Computed values

bixbyite In2O3 in Ia-3, point defect Hg_{In}, charge +1, on the In site with 6 O at 2.13 to 2.23 Å, atom: Hg with 6 O at 2.04 to 2.47 Å, part of the defect
functional: r²SCAN
Bader charge of Hg (ground state): 1.38 e